Fr3WF8 (#121)
functional: r²SCAN+U
in-plane electron effective mass m*ab: 3.7 m_0
c-axis electron effective mass: 2.9 m_0

Cs3Sc2NpSe6 (#12)
functional: r²SCAN+rVV10
electron effective mass along a direction 5° from the reciprocal axis c*: 0.72 m_0
effective mass of electrons in the plane perpendicular to that direction: 0.53 m_0

NiMn(PO4)2 (#146)
functional: r²SCAN+U
in-plane electron effective mass m*ab: 3.4 m_0
c-axis electron effective mass: 3.8 m_0

C12H16N6O10 (#2)
functional: r²SCAN+rVV10
effective mass of electrons at an angle of 9° to the crystallographic a axis: 2.0 m_0
conduction-band effective mass 17° off the ac-plane normal: 4.8 m_0

LaAg3Se3 (#148)
functional: r²SCAN+rVV10
in-plane electron effective mass m*ab: 0.22 m_0
c-axis electron effective mass: 0.20 m_0

AcIBr2 (Cmcm)
functional: r²SCAN+rVV10
electron effective mass along a: 0.54 m_0
electron effective mass along b: 0.57 m_0
c-axis electron effective mass: 0.70 m_0

CaLaMnCrO6 (#7)
functional: r²SCAN+U
me* (⊥ ab): 0.79 m_0
electron effective mass along a: 0.92 m_0
electron effective mass along b: 0.97 m_0

LaAgSe2 (#19)
functional: r²SCAN+rVV10
electron effective mass along a: 0.67 m_0
electron effective mass along b: 1.4 m_0
c-axis electron effective mass: 6.8 m_0

Cs2WBr4Cl2 (#12)
functional: r²SCAN+U+rVV10
c-axis electron effective mass: 2.3 m_0
electron effective mass along a: 6.6 m_0
electron effective mass along b: 19 m_0

C13H9FO3 (P-1)
functional: r²SCAN+rVV10
electron effective mass along a direction 13° from [1−10]: 3.1 m_0
electron effective mass along a direction 9° from [110]: 5.9 m_0
electron effective mass along a direction 8° from the reciprocal axis c*: 36 m_0

Ba2CrO5 (#107)
functional: r2SCAN
in-plane electron effective mass m*ab: 3.7 m_0
c-axis electron effective mass: 2.1 m_0

Li5PtO4 (#2)
functional: r2SCAN
electron effective mass along a direction 13° from the reciprocal axis c*: 14 m_0
conduction-band effective mass 16° off the ac-plane normal: 18 m_0
effective mass of electrons at an angle of 19° to the crystallographic a axis: 32 m_0

BaSr2CaCl8 (#47)
functional: r²SCAN+rVV10
electron effective mass along b: 0.79 m_0
electron effective mass along a: 0.88 m_0
c-axis electron effective mass: 0.93 m_0

Th2PuO6 (P-3m1)
functional: r2SCAN
in-plane electron effective mass m*ab: 16 m_0

C12H20N2O6 (#2)
functional: r²SCAN+rVV10
electron effective mass along a direction 10° from [11−1]: 1.7 m_0
electron effective mass at 24° from the b axis: 2.1 m_0
electron effective mass along a direction 27° from [1−11]: 4.1 m_0

C4H14CaN2O7 (P-1)
functional: r²SCAN+rVV10
effective mass of electrons at an angle of 7° to the crystallographic a axis: 1.6 m_0
conduction-band effective mass 17° off the ac-plane normal: 11 m_0
electron effective mass along a direction 8° from the reciprocal axis c*: 20 m_0

C11H15CrN2O10 (#15)
functional: r²SCAN+rVV10
c-axis electron effective mass: 1.8 m_0

orthorhombic La2CoO4 (Cmce)
functional: r²SCAN+U
c-axis electron effective mass: 0.78 m_0
electron effective mass along a: 1.2 m_0
electron effective mass along b: 3.1 m_0

C2H14N6O6P2Zn (#43)
functional: r²SCAN+rVV10
electron effective mass along b: 0.91 m_0
c-axis electron effective mass: 0.94 m_0
electron effective mass along a: 2.6 m_0

MgSnF4 (#15)
functional: r2SCAN
effective mass of electrons at an angle of 9° to the crystallographic a axis: 0.52 m_0
electron effective mass along a direction 9° from the reciprocal axis c*: 0.65 m_0
electron effective mass along b: 0.68 m_0

RbTbTe2 (#166)
functional: r²SCAN+rVV10
in-plane electron effective mass m*ab: 0.41 m_0
c-axis electron effective mass: 0.71 m_0

Bi(N3)3 (bismuth triazide) (#2)
functional: r²SCAN+rVV10
electron m* at 6° relative to the c axis: 0.45 m_0
me* (17° from a*): 5.9 m_0
conduction-band effective mass 12° off the ac-plane normal: 15 m_0

La2W3O12 (lanthanum(III) tungstate) (#15)
functional: r2SCAN
electron m* at 23° relative to the c axis: 1.7 m_0
electron effective mass along b: 2.5 m_0
me* (23° from a*): 3.2 m_0

AgBi2InS5 (#36)
functional: r2SCAN
electron effective mass along a: 0.21 m_0
c-axis electron effective mass: 1.3 m_0
electron effective mass along b: 2.3 m_0

LiTlCoF6 (#102)
functional: r²SCAN+U
in-plane electron effective mass m*ab: 0.69 m_0
c-axis electron effective mass: 0.65 m_0

HgPu(PO4)2 (#12)
functional: r2SCAN
effective mass of electrons at an angle of 2° to the crystallographic a axis: 4.1 m_0
electron effective mass along b: 7.0 m_0

Gd7RuI12 (#148)
functional: r²SCAN+rVV10
in-plane electron effective mass m*ab: 32 m_0
c-axis electron effective mass: 26 m_0

CaMgBr4 (#12)
functional: r²SCAN+rVV10
electron effective mass along b: 0.33 m_0
electron m* at 11° relative to the c axis: 0.36 m_0
me* (11° from a*): 0.60 m_0

Ra3HgTa2O9 (#164)
functional: r2SCAN
in-plane electron effective mass m*ab: 0.71 m_0
c-axis electron effective mass: 0.82 m_0

C9H11BrN2O4 (#4)
functional: r²SCAN+rVV10
electron effective mass along b: 4.3 m_0
electron effective mass along a: 5.6 m_0

Sr2Cu2NpSe5 (#12)
functional: r²SCAN+rVV10
electron m* at 6° relative to the c axis: 2.4 m_0
electron effective mass along b: 4.3 m_0
me* (6° from a*): 4.9 m_0

C13H10F3NO2 (#2)
functional: r²SCAN+rVV10
effective mass of electrons at an angle of 7° to the crystallographic a axis: 7.5 m_0
electron effective mass at 7° from the b axis: 12 m_0